Within PET-MAD-S 1.6 (machine-learned potential), LaLiCu₂Ni₂ (space group #164) (+2% biaxial strain in the (10-10) plane, other dimensions held) is found to have an energy relative to the unstrained cell of 6.266 meV/atom and a mean in-plane stress, positive in tension of 3.095 GPa.